Within r2SCAN meta-GGA, substitutional Al at a Si dangling-bond site back-bonded to three N atoms near the SiO2/Si3N4 interface (distance from interface 1 into the amorphous Si3N4: 2.0 Å) (remark: one site in one model; one charge is only metastable; the glass itself may hold the carrier; includes a wider rearrangement of the stack; involves a charge at which the stack's own anions bond to each other; the same calculation in HSE06 missed its lab check) is found to have a transition level above valence band of amorphous Si3N4 (+2/0) of -0.07 eV. an N vacancy in the near-interface region of Si3N4 on polar-face GaN (interface 2 between GaN (N face, (000-1)) and amorphous Si3N4, 1.8 Å into the Si3N4, 3 Si nearest neighbours) was studied in HSE06 hybrid DFT (remark: one site in one model; a metastable level; this method missed its lab check), where its transition level above valence band of amorphous Si3N4 (0/-1) equals 1.38 eV and its transition level below conduction band of amorphous Si3N4 (0/-1) equals 3.06 eV.